Relaxed structures from a DFT study of the reaction O-H* + Si(OMe)4 + NH3 → O-Si(OMe)3* + MeOH + NH3 (first ligand exchange) on α-cristobalite SiO2(101) with 4.9 single silanols per nm²

They can include metastable forms, forms that only their symmetry keeps from distorting, and reference structures, such as a clean host or a free molecule. Many lattices were held, and may come from another functional. Learned potentials proposed many of the starting structures, and made any amorphous part.

A slab (4 C, 31 H, 1 N, 68 O and 33 Si atoms), relaxed in r2SCAN+rVV10 with the first 40 atoms held:
137
Lattice="12.8567 0 0 -2.0524 12.6918 0 0 0 27.5" pbc="T T F"
H 7.08 2.814 6
H 3.353 5.987 6
H -0.375 9.16 6
H 8.755 12.333 6
H 1.73 0.184 6.474
H 10.859 3.357 6.474
H 7.132 6.53 6.474
H 3.405 9.703 6.474
O 5.86 1.102 7.332
O 2.133 4.275 7.332
O 11.262 7.448 7.332
O 7.535 10.621 7.332
Si 6.589 2.542 7.355
Si 2.862 5.715 7.355
Si -0.866 8.888 7.355
Si 8.264 12.061 7.355
Si 2.254 0.295 7.843
O 9.267 0.518 7.773
Si 11.383 3.467 7.843
O 5.539 3.691 7.773
Si 7.656 6.64 7.843
O 1.812 6.864 7.773
Si 3.929 9.813 7.843
O 10.941 10.037 7.773
O 0 2.816 7.898
O 9.129 5.989 7.898
O 5.402 9.162 7.898
O 1.675 12.335 7.898
Si 5.232 0.017 8.345
O 2.383 1.84 8.29
Si 1.505 3.19 8.345
O 11.512 5.013 8.29
Si 10.634 6.363 8.345
O 7.785 8.186 8.29
Si 6.907 9.536 8.345
O 4.058 11.358 8.29
O 7.806 2.577 8.414
O 4.078 5.75 8.414
O 0.351 8.923 8.414
O 9.481 12.096 8.414
Si 9.102 1.721 8.844
Si 10.776 11.24 8.849
O 10.41 2.669 8.867
Si 5.38 4.892 8.851
O 6.681 5.85 8.864
Si 1.649 8.064 8.855
O 2.955 9.016 8.867
O -0.772 12.188 8.869
O 5.262 0.648 9.834
O 1.557 3.802 9.836
O 10.691 7.008 9.822
O 6.927 10.156 9.837
O 8.862 1.146 10.331
O 5.207 4.305 10.344
O 10.53 10.676 10.342
O 1.441 7.493 10.355
O 9.3 5.256 11.184
O 1.846 11.61 11.226
Si 4.652 0.355 11.302
O 0.168 2.096 11.274
Si 0.947 3.516 11.299
Si 10.042 6.693 11.257
O 5.508 8.474 11.269
Si 6.293 9.89 11.296
O -0.097 4.706 11.639
O 8.984 7.856 11.62
O 3.611 1.527 11.695
O 5.289 11.086 11.681
Si 9.433 1.308 11.832
O 10.897 0.635 11.924
Si 5.72 4.498 11.869
Si 1.944 7.661 11.886
Si 11.069 10.818 11.859
O -0.312 10.174 11.957
O 7.205 3.892 12.073
O 3.417 7.029 12.067
Si 12.403 1.054 12.342
O 9.59 2.863 12.256
Si 8.752 4.242 12.331
O 5.825 6.062 12.261
O 2.052 9.214 12.32
Si 1.209 10.598 12.317
O -1.667 12.359 12.34
O 5.826 0.358 12.411
O 2.107 3.53 12.419
O 11.199 6.712 12.389
Si 4.951 7.415 12.367
O 7.476 9.868 12.405
O 8.436 0.542 12.839
Si 3.444 2.689 12.821
O 4.698 3.709 12.828
Si -0.341 5.843 12.76
O 0.917 6.856 12.85
Si 8.788 8.995 12.752
O 10.064 9.989 12.825
Si 5.11 12.236 12.818
O 12.467 1.782 13.795
O 8.964 4.963 13.784
O 1.31 11.347 13.75
O 5.052 8.055 13.862
H 9.868 4.922 14.131
O -0.692 5.13 14.187
H 8.676 7.333 14.235
H 5.935 8.267 14.188
O 8.53 8.288 14.199
O 3.335 2.099 14.316
H -0.361 4.229 14.295
O 5.047 11.623 14.311
H -1.154 8.829 14.442
H 0.554 11.166 14.356
H 12.255 1.17 14.532
H 2.863 1.273 14.486
H 4.338 11.009 14.547
H 8.16 12.027 14.693
H 3.419 9.016 15.211
H 2.476 10.373 15.168
O -0.801 10.703 15.214
C -0.873 9.277 15.396
H 8.959 10.614 15.424
C 8.757 11.682 15.54
O 9.983 12.439 15.564
H 0.112 8.916 15.705
N 2.88 9.666 15.775
O 1.663 0.393 16.027
H 11.234 9.021 16.148
Si -1.461 11.87 16.139
H 0.722 2.233 16.304
H 3.501 10.108 16.442
H 8.208 11.853 16.467
C 1.486 1.607 16.774
H 2.435 2.141 16.761
O -1.733 11.339 17.646
H 1.194 1.388 17.806
H 0.001 10.183 17.902
C -0.683 10.823 18.468
H -0.111 11.643 18.91
H -1.141 10.237 19.266

A slab (4 C, 31 H, 1 N, 68 O and 33 Si atoms), relaxed in r2SCAN+rVV10 with the first 40 atoms held:
137
Lattice="12.8567 0 0 -2.0524 12.6918 0 0 0 27.5" pbc="T T F"
H 7.08 2.814 6
H 3.353 5.987 6
H -0.375 9.16 6
H 8.755 12.333 6
H 1.73 0.184 6.474
H 10.859 3.357 6.474
H 7.132 6.53 6.474
H 3.405 9.703 6.474
O 5.86 1.102 7.332
O 2.133 4.275 7.332
O 11.262 7.448 7.332
O 7.535 10.621 7.332
Si 6.589 2.542 7.355
Si 2.862 5.715 7.355
Si -0.866 8.888 7.355
Si 8.264 12.061 7.355
Si 2.254 0.294 7.843
O 9.266 0.518 7.774
Si 11.383 3.467 7.843
O 5.539 3.691 7.774
Si 7.656 6.64 7.843
O 1.812 6.864 7.774
Si 3.929 9.813 7.843
O 10.942 10.037 7.774
O 0 2.816 7.898
O 9.129 5.989 7.898
O 5.402 9.162 7.898
O 1.675 12.335 7.898
Si 5.232 0.017 8.345
O 2.383 1.84 8.29
Si 1.505 3.19 8.345
O 11.512 5.013 8.29
Si 10.634 6.363 8.345
O 7.785 8.186 8.29
Si 6.907 9.536 8.345
O 4.058 11.358 8.29
O 7.806 2.577 8.414
O 4.078 5.75 8.414
O 0.351 8.923 8.414
O 9.48 12.096 8.414
Si 9.105 1.722 8.844
Si 5.379 4.89 8.849
Si 10.775 11.24 8.848
O 10.411 2.673 8.866
O 6.68 5.85 8.866
Si 1.65 8.064 8.854
O 2.954 9.018 8.869
O -0.771 12.186 8.871
O 1.565 3.828 9.823
O 10.704 7.014 9.817
O 6.914 10.161 9.837
O 5.242 0.613 9.853
O 8.89 1.151 10.333
O 5.206 4.283 10.335
O 10.512 10.685 10.343
O 1.452 7.479 10.35
O 0.217 2.074 11.222
O 9.287 5.271 11.161
Si 10.045 6.697 11.246
Si 4.668 0.365 11.348
Si 0.951 3.519 11.276
O 5.483 8.51 11.287
Si 6.285 9.921 11.305
O 1.836 11.631 11.347
O -0.121 4.682 11.622
O 8.99 7.864 11.6
O 3.638 1.557 11.724
O 5.312 11.129 11.715
Si 9.457 1.336 11.834
O 10.927 0.672 11.948
Si 5.732 4.494 11.852
Si 1.949 7.639 11.883
O -0.327 10.15 11.929
Si 11.06 10.81 11.856
O 7.213 3.883 12.064
O 3.425 7.018 12.084
O 9.623 2.896 12.239
O 5.851 6.068 12.194
Si 12.446 1.069 12.325
Si 8.757 4.255 12.314
O 2.042 9.191 12.323
O 5.851 0.385 12.443
O 2.11 3.565 12.393
O 11.196 6.7 12.385
Si 4.966 7.408 12.356
O 7.482 9.872 12.399
Si 1.179 10.562 12.361
O -1.665 12.346 12.359
Si -0.348 5.82 12.747
Si 8.783 8.987 12.74
O 8.457 0.598 12.842
Si 3.441 2.735 12.827
O 4.712 3.735 12.837
O 0.917 6.825 12.837
O 10.062 9.979 12.83
Si 5.142 12.268 12.878
O -0.27 1.859 13.741
O 8.962 4.989 13.765
O 5.107 7.977 13.876
O 1.19 11.179 13.861
H 9.867 4.95 14.109
O -0.692 5.103 14.173
H 8.648 7.304 14.195
H 5.992 8.237 14.162
O 8.506 8.261 14.176
O 3.284 2.185 14.336
H -0.386 4.188 14.255
H 0.374 11.032 14.386
O 5.128 11.698 14.363
H 12.399 1.314 14.535
H 8.875 11.47 14.473
H 2.489 1.693 14.579
H -0.9 8.762 14.722
H 4.455 11.049 14.762
H 3.726 9.055 15.047
H 2.522 10.188 15.039
H 10.06 0.099 15.283
O -1.004 10.714 15.332
N 3.435 9.954 15.422
C 8.792 12.044 15.397
H 10.466 9.172 15.592
C -1.311 9.327 15.562
O 12.085 0.042 15.662
H 1.642 12.609 15.941
O 1.695 0.452 16.122
H 8.54 11.377 16.226
Si -1.489 11.986 16.228
H 3.357 9.875 16.429
H -0.854 8.994 16.496
C 2.998 0.262 16.707
H 3.335 1.226 17.086
H 0.902 12.232 17.53
O -1.727 11.401 17.722
H 11.718 0.002 18.46
C 10.592 12.203 18.773
H 0.507 0.278 19.082
H 10.382 11.549 19.62

A slab (3 C, 24 H, 67 O and 33 Si atoms), relaxed in r2SCAN+rVV10 with the first 40 atoms held:
127
Lattice="12.8567 0 0 -2.0524 12.6918 0 0 0 27.5" pbc="T T F"
H 7.08 2.814 6
H 3.353 5.987 6
H -0.375 9.16 6
H 8.755 12.333 6
H 1.73 0.184 6.474
H 10.859 3.357 6.474
H 7.132 6.53 6.474
H 3.405 9.703 6.474
O 5.86 1.102 7.332
O 2.133 4.275 7.332
O 11.262 7.448 7.332
O 7.535 10.621 7.332
Si 6.589 2.542 7.355
Si 2.862 5.715 7.355
Si -0.866 8.888 7.355
Si 8.264 12.061 7.355
Si 2.254 0.295 7.843
O 9.267 0.518 7.773
Si 11.383 3.467 7.843
O 5.539 3.691 7.773
Si 7.656 6.64 7.843
O 1.812 6.864 7.773
Si 3.929 9.813 7.843
O 10.941 10.037 7.773
O 0 2.816 7.898
O 9.129 5.989 7.898
O 5.402 9.162 7.898
O 1.675 12.335 7.898
Si 5.232 0.017 8.345
O 2.383 1.84 8.29
Si 1.505 3.19 8.345
O 11.512 5.013 8.29
Si 10.634 6.363 8.345
O 7.785 8.186 8.29
Si 6.907 9.536 8.345
O 4.058 11.358 8.29
O 7.806 2.577 8.414
O 4.078 5.75 8.414
O 0.351 8.923 8.414
O 9.481 12.096 8.414
Si 10.772 11.238 8.846
Si 9.11 1.721 8.852
O 10.409 2.68 8.863
Si 5.378 4.891 8.853
O 6.68 5.847 8.865
Si 1.651 8.065 8.853
O 2.953 9.022 8.868
O -0.772 12.183 8.87
O 5.252 0.623 9.847
O 1.536 3.84 9.817
O 10.684 7.014 9.818
O 6.915 10.172 9.829
O 5.189 4.298 10.345
O 10.488 10.662 10.327
O 8.96 1.149 10.354
O 1.462 7.491 10.355
O 0.173 2.104 11.235
O 9.228 5.324 11.189
Si 4.629 0.375 11.317
Si 0.899 3.553 11.264
Si 10.012 6.739 11.252
O 5.491 8.515 11.275
Si 6.281 9.932 11.292
O 1.77 11.656 11.289
O -0.159 4.723 11.616
O 8.986 7.931 11.598
O 3.617 1.584 11.677
O 5.284 11.14 11.666
Si 11.045 10.812 11.834
Si 9.454 1.371 11.882
Si 5.692 4.51 11.872
Si 1.941 7.665 11.892
O -0.346 10.14 11.892
O 10.926 0.757 12.14
O 7.171 3.901 12.094
O 3.419 7.069 12.124
O 5.807 6.078 12.23
O 9.576 2.941 12.253
Si 8.711 4.299 12.34
O 2.025 9.225 12.323
Si 1.144 10.577 12.315
O -1.637 12.36 12.263
O 5.783 0.359 12.447
Si 12.486 1.079 12.377
O 2.075 3.617 12.367
O 11.169 6.737 12.385
Si 4.967 7.449 12.382
O 7.469 9.93 12.39
Si -0.377 5.862 12.748
O 8.394 0.621 12.829
Si 3.378 2.747 12.785
O 4.666 3.728 12.848
O 0.902 6.851 12.834
Si 8.766 9.044 12.755
O 10.053 10.027 12.846
Si 5.107 12.269 12.826
O -0.102 1.755 13.839
O 8.915 5.021 13.793
O 1.111 11.232 13.79
O 5.144 8.066 13.873
H 0.831 1.793 14.109
H 9.814 4.971 14.15
O 2.966 2.127 14.223
O -0.727 5.158 14.177
H 8.673 7.374 14.237
H 6.047 8.261 14.159
O 8.438 8.308 14.17
H -0.371 4.274 14.328
O 5.073 11.655 14.311
H 3.503 1.408 14.627
H 4.399 11.02 14.606
H 2.334 8.38 15.032
H -1.284 10.957 15.31
Si 1.681 11.297 15.295
O 4.271 0.14 15.451
O 2.946 10.312 15.549
C 2.79 8.916 15.869
H 3.783 8.509 16.044
C -0.826 11.372 16.213
H -0.869 12.466 16.166
O 0.522 10.915 16.353
H 6.087 0.171 16.453
H 5.108 1.66 16.538
C 5.077 0.57 16.56
H 2.168 8.809 16.76
H -1.383 11.033 17.086
H 4.638 0.24 17.506

A slab (3 C, 24 H, 67 O and 33 Si atoms), relaxed in r2SCAN+rVV10 with the first 40 atoms held:
127
Lattice="12.8567 0 0 -2.0524 12.6918 0 0 0 27.5" pbc="T T F"
H 7.08 2.814 6
H 3.353 5.987 6
H -0.375 9.16 6
H 8.755 12.333 6
H 1.73 0.184 6.474
H 10.859 3.357 6.474
H 7.132 6.53 6.474
H 3.405 9.703 6.474
O 5.86 1.102 7.332
O 2.133 4.275 7.332
O 11.262 7.448 7.332
O 7.535 10.621 7.332
Si 6.589 2.542 7.355
Si 2.862 5.715 7.355
Si -0.866 8.888 7.355
Si 8.264 12.061 7.355
Si 2.254 0.295 7.843
O 9.267 0.518 7.773
Si 11.383 3.467 7.843
O 5.539 3.691 7.773
Si 7.656 6.64 7.843
O 1.812 6.864 7.773
Si 3.929 9.813 7.843
O 10.941 10.037 7.773
O 0 2.816 7.898
O 9.129 5.989 7.898
O 5.402 9.162 7.898
O 1.675 12.335 7.898
Si 5.232 0.017 8.345
O 2.383 1.84 8.29
Si 1.505 3.19 8.345
O 11.512 5.013 8.29
Si 10.634 6.363 8.345
O 7.785 8.186 8.29
Si 6.907 9.536 8.345
O 4.058 11.358 8.29
O 7.806 2.577 8.414
O 4.078 5.75 8.414
O 0.351 8.923 8.414
O 9.481 12.096 8.414
Si 10.772 11.237 8.847
Si 9.11 1.721 8.852
O 10.409 2.68 8.863
Si 5.378 4.891 8.853
O 6.68 5.847 8.866
Si 1.651 8.065 8.853
O 2.953 9.021 8.868
O -0.772 12.184 8.87
O 5.253 0.623 9.847
O 1.535 3.84 9.817
O 10.684 7.014 9.818
O 6.915 10.172 9.829
O 5.188 4.299 10.346
O 10.49 10.661 10.328
O 8.96 1.15 10.354
O 1.459 7.492 10.355
O 0.171 2.104 11.236
O 9.229 5.323 11.189
Si 4.628 0.372 11.315
Si 0.899 3.552 11.265
Si 10.012 6.738 11.251
O 5.493 8.512 11.276
Si 6.281 9.93 11.292
O 1.769 11.653 11.284
O -0.159 4.721 11.619
O 8.984 7.93 11.596
O 3.615 1.58 11.676
O 5.283 11.137 11.668
Si 11.044 10.811 11.836
Si 9.452 1.371 11.883
Si 5.691 4.508 11.873
Si 1.94 7.665 11.891
O -0.346 10.14 11.9
O 10.925 0.757 12.142
O 7.171 3.901 12.093
O 3.418 7.067 12.12
O 5.806 6.076 12.235
O 9.574 2.94 12.256
Si 8.711 4.298 12.34
O 2.026 9.224 12.326
Si 1.147 10.577 12.315
O -1.639 12.359 12.264
O 5.781 0.356 12.447
Si 12.485 1.078 12.378
O 2.074 3.612 12.369
O 11.168 6.738 12.384
Si 4.965 7.447 12.382
O 7.469 9.929 12.39
Si -0.378 5.863 12.749
O 8.391 0.619 12.828
Si 3.378 2.743 12.785
O 4.666 3.723 12.848
O 0.902 6.851 12.834
Si 8.765 9.041 12.755
O 10.052 10.024 12.847
Si 5.105 12.267 12.827
O -0.103 1.752 13.839
O 8.911 5.023 13.792
O 1.122 11.239 13.787
O 5.134 8.067 13.873
H 0.832 1.799 14.106
H 9.81 4.976 14.15
O 2.966 2.123 14.223
O -0.73 5.163 14.178
H 8.663 7.364 14.228
H 6.035 8.264 14.165
O 8.439 8.302 14.168
H -0.371 4.281 14.334
O 5.072 11.656 14.313
H 3.503 1.408 14.633
H 4.395 11.025 14.612
H 2.473 8.369 14.986
H -1.293 10.632 15.331
Si 1.678 11.297 15.297
O 4.264 0.14 15.469
O 2.949 10.319 15.559
C 2.804 8.921 15.869
H -0.979 12.299 15.875
C -0.863 11.241 16.132
H 3.781 8.548 16.166
O 0.511 10.901 16.34
H 6.077 0.164 16.478
C 5.066 0.562 16.584
H 5.097 1.652 16.569
H 2.084 8.794 16.679
H -1.397 11.042 17.061
H 4.624 0.226 17.526

A slab (3 C, 24 H, 67 O and 33 Si atoms), relaxed in r2SCAN+rVV10 with the first 40 atoms held:
127
Lattice="12.8567 0 0 -2.0524 12.6918 0 0 0 27.5" pbc="T T F"
H 7.08 2.814 6
H 3.353 5.987 6
H -0.375 9.16 6
H 8.755 12.333 6
H 1.73 0.184 6.474
H 10.859 3.357 6.474
H 7.132 6.53 6.474
H 3.405 9.703 6.474
O 5.86 1.102 7.332
O 2.133 4.275 7.332
O 11.262 7.448 7.332
O 7.535 10.621 7.332
Si 6.589 2.542 7.355
Si 2.862 5.715 7.355
Si -0.866 8.888 7.355
Si 8.264 12.061 7.355
Si 2.254 0.295 7.843
O 9.267 0.518 7.773
Si 11.383 3.467 7.843
O 5.539 3.691 7.773
Si 7.656 6.64 7.843
O 1.812 6.864 7.773
Si 3.929 9.813 7.843
O 10.941 10.037 7.773
O 0 2.816 7.898
O 9.129 5.989 7.898
O 5.402 9.162 7.898
O 1.675 12.335 7.898
Si 5.232 0.017 8.345
O 2.383 1.84 8.29
Si 1.505 3.19 8.345
O 11.512 5.013 8.29
Si 10.634 6.363 8.345
O 7.785 8.186 8.29
Si 6.907 9.536 8.345
O 4.058 11.358 8.29
O 7.806 2.577 8.414
O 4.078 5.75 8.414
O 0.351 8.923 8.414
O 9.481 12.096 8.414
Si 9.109 1.721 8.847
Si 5.379 4.89 8.85
Si 10.774 11.237 8.848
O 10.408 2.679 8.865
O 6.679 5.85 8.865
Si 1.652 8.067 8.86
O 2.956 9.021 8.866
O -0.773 12.186 8.869
O 5.237 0.643 9.832
O 1.55 3.826 9.827
O 10.674 7.012 9.82
O 6.909 10.175 9.83
O 8.943 1.145 10.348
O 5.207 4.282 10.337
O 10.498 10.657 10.329
O 1.474 7.513 10.37
O 0.149 2.12 11.237
O 9.212 5.341 11.21
Si 4.609 0.398 11.297
Si 0.904 3.553 11.275
Si 10.008 6.751 11.258
O 5.494 8.532 11.302
Si 6.287 9.942 11.298
O 1.813 11.655 11.319
O -0.139 4.742 11.611
O 8.986 7.947 11.61
O 3.589 1.598 11.652
O 5.289 11.156 11.674
Si 11.076 10.817 11.831
Si 9.466 1.376 11.863
Si 5.701 4.506 11.863
Si 1.948 7.692 11.914
O -0.313 10.163 11.881
O 10.924 0.741 12.109
O 7.175 3.893 12.123
O 3.425 7.08 12.141
O 9.589 2.943 12.23
O 5.817 6.077 12.2
O -1.625 12.372 12.24
O 5.813 0.472 12.379
Si 12.481 1.073 12.365
O 2.054 3.584 12.412
Si 8.718 4.297 12.351
O 11.168 6.743 12.386
Si 4.975 7.443 12.391
O 2.043 9.242 12.364
O 7.48 9.966 12.39
Si 1.162 10.604 12.38
Si -0.37 5.875 12.746
O 8.412 0.632 12.835
Si 3.384 2.738 12.79
O 4.663 3.734 12.833
O 0.904 6.865 12.841
Si 8.777 9.075 12.754
O 10.074 10.038 12.841
Si 5.089 12.328 12.765
O -0.148 1.738 13.837
O 8.937 4.975 13.821
O 1.05 11.287 13.828
O 5.191 8.019 13.895
H 9.85 4.952 14.146
H 0.745 1.65 14.2
O 3.077 2.095 14.244
O -0.736 5.16 14.167
H 6.108 8.168 14.166
O 8.411 8.361 14.174
O 4.878 11.707 14.241
H -0.346 4.293 14.332
H 8.748 7.467 14.313
H 6.652 2.161 14.484
H 3.728 1.492 14.646
H 1.693 11.164 14.557
H 3.683 9.212 15.277
O 5.381 0.841 15.496
C 6.166 2.048 15.458
H 5.488 2.887 15.609
Si 4.069 12.083 15.599
O 2.825 11.05 15.811
H 7.008 12.248 15.975
H 2.086 9.157 16.068
C 3.059 9.65 16.061
H 6.919 2.039 16.252
H 6.577 10.587 16.44
C 6.486 11.641 16.72
O 5.114 12.025 16.828
H 3.536 9.523 17.035
H 6.946 11.793 17.697

A slab (3 C, 24 H, 67 O and 33 Si atoms), relaxed in r2SCAN+rVV10 with the first 40 atoms held:
127
Lattice="12.8567 0 0 -2.0524 12.6918 0 0 0 27.5" pbc="T T F"
H 7.08 2.814 6
H 3.353 5.987 6
H -0.375 9.16 6
H 8.755 12.333 6
H 1.73 0.184 6.474
H 10.859 3.357 6.474
H 7.132 6.53 6.474
H 3.405 9.703 6.474
O 5.86 1.102 7.332
O 2.133 4.275 7.332
O 11.262 7.448 7.332
O 7.535 10.621 7.332
Si 6.589 2.542 7.355
Si 2.862 5.715 7.355
Si -0.866 8.888 7.355
Si 8.264 12.061 7.355
Si 2.254 0.294 7.843
O 9.266 0.518 7.774
Si 11.383 3.467 7.843
O 5.539 3.691 7.774
Si 7.656 6.64 7.843
O 1.812 6.864 7.774
Si 3.929 9.813 7.843
O 10.942 10.037 7.774
O 0 2.816 7.898
O 9.129 5.989 7.898
O 5.402 9.162 7.898
O 1.675 12.335 7.898
Si 5.232 0.017 8.345
O 2.383 1.84 8.29
Si 1.505 3.19 8.345
O 11.512 5.013 8.29
Si 10.634 6.363 8.345
O 7.785 8.186 8.29
Si 6.907 9.536 8.345
O 4.058 11.358 8.29
O 7.806 2.577 8.414
O 4.078 5.75 8.414
O 0.351 8.923 8.414
O 9.48 12.096 8.414
Si 10.772 11.238 8.846
Si 9.11 1.72 8.852
O 10.409 2.68 8.864
Si 5.378 4.891 8.854
O 6.68 5.848 8.866
Si 1.651 8.066 8.854
O 2.954 9.022 8.868
O -0.772 12.184 8.87
O 5.253 0.626 9.846
O 1.535 3.84 9.817
O 10.683 7.014 9.818
O 6.914 10.173 9.829
O 5.189 4.297 10.346
O 10.489 10.66 10.327
O 8.959 1.148 10.354
O 1.462 7.494 10.356
O 0.166 2.11 11.239
O 9.225 5.327 11.193
Si 4.626 0.375 11.314
Si 0.897 3.556 11.265
Si 10.011 6.741 11.252
O 5.493 8.514 11.276
Si 6.28 9.933 11.292
O 1.767 11.656 11.279
O -0.157 4.729 11.617
O 8.986 7.935 11.598
O 3.613 1.583 11.675
O 5.281 11.139 11.668
Si 11.045 10.814 11.833
Si 9.451 1.371 11.883
Si 5.69 4.508 11.873
Si 1.942 7.669 11.893
O -0.346 10.142 11.897
O 10.923 0.757 12.144
O 7.17 3.901 12.098
O 3.419 7.072 12.127
O 5.805 6.076 12.232
O 9.574 2.94 12.253
Si 8.71 4.298 12.343
O 2.026 9.229 12.325
Si 1.146 10.582 12.312
O -1.637 12.363 12.258
O 5.777 0.357 12.447
Si 12.483 1.08 12.379
O 2.073 3.616 12.369
O 11.167 6.741 12.386
Si 4.968 7.449 12.384
O 7.469 9.933 12.39
Si -0.377 5.868 12.749
O 8.389 0.622 12.828
Si 3.375 2.745 12.785
O 4.664 3.725 12.848
O 0.902 6.857 12.835
Si 8.766 9.048 12.755
O 10.052 10.032 12.846
Si 5.102 12.27 12.827
O -0.104 1.748 13.843
O 8.915 5.017 13.797
O 1.12 11.247 13.783
O 5.147 8.066 13.875
H 0.829 1.786 14.113
O 2.963 2.126 14.223
H 9.815 4.967 14.152
O -0.729 5.167 14.178
H 8.677 7.38 14.239
H 6.051 8.261 14.159
O 8.439 8.314 14.171
H -0.355 4.293 14.342
O 5.066 11.661 14.314
H 3.495 1.409 14.636
H 4.387 11.033 14.614
H 2.429 8.37 15.014
H -1.26 10.876 15.211
Si 1.665 11.287 15.297
O 4.228 0.134 15.495
O 2.947 10.321 15.551
C 2.819 8.924 15.872
H 3.813 8.549 16.105
C -0.87 11.217 16.175
H -0.997 12.302 16.25
O 0.503 10.85 16.329
H 6.064 0.196 16.455
C 5.041 0.543 16.606
H 5.024 1.633 16.639
H 2.151 8.8 16.727
H -1.433 10.737 16.975
H 4.643 0.148 17.545

A slab (3 C, 24 H, 67 O and 33 Si atoms), relaxed in r2SCAN+rVV10 with the first 40 atoms held:
127
Lattice="12.8567 0 0 -2.0524 12.6918 0 0 0 27.5" pbc="T T F"
H 7.08 2.814 6
H 3.353 5.987 6
H -0.375 9.16 6
H 8.755 12.333 6
H 1.73 0.184 6.474
H 10.859 3.357 6.474
H 7.132 6.53 6.474
H 3.405 9.703 6.474
O 5.86 1.102 7.332
O 2.133 4.275 7.332
O 11.262 7.448 7.332
O 7.535 10.621 7.332
Si 6.589 2.542 7.355
Si 2.862 5.715 7.355
Si -0.866 8.888 7.355
Si 8.264 12.061 7.355
Si 2.254 0.294 7.843
O 9.266 0.518 7.774
Si 11.383 3.467 7.843
O 5.539 3.691 7.774
Si 7.656 6.64 7.843
O 1.812 6.864 7.774
Si 3.929 9.813 7.843
O 10.942 10.037 7.774
O 0 2.816 7.898
O 9.129 5.989 7.898
O 5.402 9.162 7.898
O 1.675 12.335 7.898
Si 5.232 0.017 8.345
O 2.383 1.84 8.29
Si 1.505 3.19 8.345
O 11.512 5.013 8.29
Si 10.634 6.363 8.345
O 7.785 8.186 8.29
Si 6.907 9.536 8.345
O 4.058 11.358 8.29
O 7.806 2.577 8.414
O 4.078 5.75 8.414
O 0.351 8.923 8.414
O 9.48 12.096 8.414
Si 9.108 1.719 8.849
Si 5.378 4.894 8.848
Si 10.776 11.238 8.847
O 10.408 2.677 8.866
O 6.681 5.849 8.867
Si 1.649 8.066 8.852
O 2.955 9.018 8.867
O -0.772 12.188 8.868
O 5.25 0.644 9.831
O 1.565 3.824 9.828
O 10.658 6.997 9.829
O 6.911 10.172 9.834
O 8.942 1.126 10.344
O 5.191 4.31 10.342
O 1.44 7.49 10.347
O 10.533 10.657 10.331
O 0.163 2.106 11.216
Si 4.645 0.377 11.301
Si 0.922 3.535 11.275
O 9.255 5.33 11.286
Si 10.04 6.747 11.296
O 5.533 8.494 11.301
Si 6.333 9.902 11.313
O 1.876 11.621 11.316
O -0.116 4.718 11.629
O 3.612 1.557 11.677
O 9.026 7.943 11.665
O 5.305 11.081 11.741
Si -1.726 10.818 11.825
Si 9.488 1.342 11.855
Si 5.719 4.49 11.86
Si 1.977 7.638 11.867
O -0.257 10.157 11.877
O 7.187 3.842 12.05
O 3.456 7.002 12.001
O 10.952 0.704 12.071
O 9.603 2.905 12.228
O -1.566 12.376 12.229
Si 12.502 1.056 12.342
O 5.848 6.047 12.273
O 2.115 9.189 12.316
O 5.858 0.451 12.373
O 2.072 3.539 12.415
Si 8.717 4.251 12.369
O 11.233 6.745 12.386
Si 4.979 7.4 12.363
O 7.525 9.927 12.397
Si 1.232 10.55 12.358
O 8.453 0.58 12.839
Si 3.41 2.715 12.798
O 4.689 3.708 12.828
Si -0.327 5.858 12.762
O 0.965 6.832 12.838
Si 8.85 9.087 12.808
O 10.138 10.059 12.844
Si 5.12 12.296 12.782
O -0.152 1.728 13.816
O 1.168 11.179 13.839
O 8.798 4.838 13.879
O 5.183 7.953 13.882
H 4.822 8.817 14.106
H 0.728 1.623 14.202
H 6.712 2.359 14.23
H 9.673 5.074 14.216
O -0.664 5.156 14.192
O 3.144 2.091 14.271
H -0.363 4.247 14.307
O 8.692 8.461 14.289
O 4.858 11.708 14.277
H 7.879 7.976 14.465
H 1.891 11.066 14.483
H 3.889 1.626 14.692
C 6.426 2.257 15.279
O 5.583 1.097 15.449
H 5.85 3.134 15.575
Si 4.165 12.289 15.616
H 7.325 2.177 15.896
O 2.89 11.31 15.914
H 1.218 12.403 16.501
O 5.294 12.268 16.77
C 1.879 11.621 16.885
H 1.301 10.714 17.059
H 2.326 11.949 17.827
C 7.191 0.097 18.084
H 6.523 0.967 18.099
H 8.174 0.402 18.445
H 4.74 12.019 18.752
